Simulation summary

monoclinic (P21/c) HfO2 with Y on 12.5% of the cation sites and compensating vacancies on 3.12% of the O sites, clamped to the polar phase's (001) plane at -2% biaxial strain, in its own lowest orientation, one quasi-random Hf28Y4O62 cell by r2SCAN+rVV10 → mean Z* of Y 3.93 e, mean Z* of Hf 5.08 e, mean Z* of O -2.55 e
tetragonal (P42/nmc) HfO2 with Y on 6.25% of the cation sites, Ce on 3.12% of the cation sites and compensating vacancies on 1.56% of the O sites, stress-free, one quasi-random Hf29Y2CeO63 cell by r2SCAN+rVV10 (remark: the tetragonal cell is distorted, and is tetragonal only on average) → mean Z* of Y 3.96 e, mean Z* of Hf 5.23 e, mean Z* of Ce 5.25 e, mean Z* of O -2.62 e
polar orthorhombic (Pca21) HfO2 with Y on 3.12% of the cation sites and P on 3.12% of the cation sites, stress-free, one quasi-random Hf30YPO64 cell by r2SCAN+rVV10 → mean Z* of Y 3.99 e, mean Z* of Hf 5.19 e, mean Z* of P 4.12 e, mean Z* of O -2.56 e